Calculated properties

DFT-PBEsol predicts that HgLiPO4 [No. 62] has an energy of formation of -1.8 eV per atom.
PET-OMat-S (machine-learned potential) gives V3Sc3N8 [No. 174] an energy of formation of -1.1 eV per atom.
DFT-PBEsol predicts that ordered CsCuCl1.5Br1.5 [No. 8] has an energy of formation of -1.1 eV per atom.
DFT-PBEsol gives LiAgCl2 [P4/mmm] an energy of formation of -0.9 eV per atom.